{"compound": "sapphire (Al2O3)", "system": "Cd_Al, charge 0, spin 1/2, about C1 symmetry, nucleus: Al with 6 O at 1.84 to 1.97 Å, 1.89 Å from the atom with the most spin", "method": "r²SCAN on HSE06 geometries", "remark": "the isotropic part lacks core polarization", "a_iso(²⁷Al) [MHz]": -8.30, "axial part b of the aluminum-27 hyperfine interaction (A∥ = A_iso + 2b) [MHz]": 0.27}
{"compound": "2H-AlN", "system": "nearest-neighbor Zr_Al–Hf_Al pair, charge -1, spin 1/2, about Cs symmetry, nucleus: Al with 4 N at 1.87 to 1.89 Å, 2.82 Å from the atom with the most spin, mean of 2 alike", "method": "DFT-HSE06", "remark": "the isotropic part lacks core polarization", "a_iso(²⁷Al) [MHz]": 0.30, "axial part b of the aluminum-27 hyperfine interaction (A∥ = A_iso + 2b) [MHz]": 2.35}